First-principles data

Within DFT-PBEsol, the (11-20) surface of TaCu (R-3m) (6.9 Å film) (remark: doubtful) is found to have a N(E) within ~0.2 eV of EF of 0.819 states/eV per atom.